First-principles data

## Cd₃Hg in Pm3̄m, #221, (211)-oriented surface
r²SCAN results
specific surface energy: 0.39 J m⁻²

## AgAuBe₄ in Pmn2₁, #31, nonmagnetic calculation
r²SCAN results
V/N: 11.3 Å3/atom

## Mn₂O₆Pt in P3̄1m, #162, double counting: following, bands: pbesol, kelvin: 600, wavelength: 633
PBEsol+DMFT at 600 K with no U on the anions, paramagnetic, at long wavelengths results
long-wavelength refractive index from DMFT: 3.66

## PdPt3S4 in P42/m, temperature: 300
Boltzmann equation in PET-MAD, on a structure that the potential relaxed and DFT didn't results
κC/(κP + κC) at 300 K (phonon BTE, ML potential): 0.61 %
MLIP-BTE ratio of four-phonon to total scattering for heat-conducting modes at T = 300 K: 11.3 %
phonon mean-free-path at a normalised accumulated thermal conductivity of 0.5 at 300 K (Peierls–Boltzmann equation, ML interatomic potential): 141.5 nm
lattice thermal conductivity κa at 300 K (Boltzmann transport, ML potential): 23.18 W m⁻¹ K⁻¹
κL along b at 300 K (BTE, MLIP): 23.18 W m⁻¹ K⁻¹
c-axis lattice thermal conductivity at 300 K from the Boltzmann transport equation with a machine-learned potential: 21.83 W m⁻¹ K⁻¹

## ScAsSe3 in Pnma, temperature: 300
r2SCAN+rVV10 results
c-axis lattice thermal conductivity at 300 K from the Boltzmann transport equation with r2SCAN: 1.59 W m⁻¹ K⁻¹

## ZnS₂ (zinc disulfide) in Pa3̄, #205, temperature: 300
HSE06 results
κL along the highest-κL direction (BTE, HSE06, 300 K): 2.86 W m⁻¹ K⁻¹
κL,avg (300 K, isotopically pure, BTE, HSE06): 2.87 W m⁻¹ K⁻¹
four-phonon scattering fraction for heat-carrying phonons at 300 K (BTE, HSE06): 11.0 %
phonon MFP at 50% of cumulative κL at 300 K from the HSE06 Boltzmann transport equation: 60.6 nm
lattice thermal conductivity along the a axis at 300 K from the Boltzmann transport equation with HSE06: 2.86 W m⁻¹ K⁻¹
BTE-calculated LTC along the b axis at 300 K using HSE06: 2.86 W m⁻¹ K⁻¹

## MgGa2SnAs4 in I-4, wavelength: 670, thickness: 2500, diameter: 30, bias: 5, gap: HSE06, bands: semilocal
a photodiode's simulation (drift-diffusion, with HSE06's gap and AMSET on r2SCAN's bands) results
photodiode 3 dB bandwidth: 33.41 GHz
quantum efficiency η at λ = 670 nm: 100 %
product of 3 dB bandwidth and QE: 33.41 GHz
photodiode saturation current density: 3106.9 A/cm²

## Hf₂Ir₃Zr₃ in P6₃/mcm, #193
r²SCAN results
logarithmic average phonon frequency ω_log in r2SCAN: 7.6 meV
London magnetic penetration depth of the defect-free crystal from r2SCAN: 103 nm
ξ0 (clean limit, r2SCAN): 54 nm
relative spread of the superconducting gap Δk across the Fermi surface in r2SCAN: 53 %
λ⟨ω²⟩ (r2SCAN): 104 meV²